First-principles data

* TaHf (Cm): PET-MAD-S 1.6 (machine-learned potential) ΔH_f 0.10 eV atom⁻¹
* AlCo (R-3m), uniaxially strained by +0.75% along [11-20]: GGA-PBEsol cell volume per atom 12.0 Å³ per atom